Simulation summary

| compound | space group | functional | formation energy from the elements [eV atom⁻¹] |
|---|---|---|---|
| Ta$_{3}$C$_{2}$ | P6$_{3}$/mmc | r²SCAN | -0.44 |